DFT results

crystal	space group	functional	shear modulus of elasticity [GPa]	modulus of elasticity in tension [GPa]
O8 W3 Zr1	Pm-3m	r2SCAN+U	163	411
Ag2 F4 Li3	P-3m1	r2SCAN	33	87
Nb5 Sc1 Sn2	P-4m2	PBEsol	41	114
phe-beryllium phosphorus nitride	-	r2SCAN	149	370